Computed values

Task: estimate the RPBE result for an ultrathin sheet of TiSSe (in-plane uniaxial ε = +1.5%, ⊥ shortest lattice translation).
Answer: workfunction 5.3 eV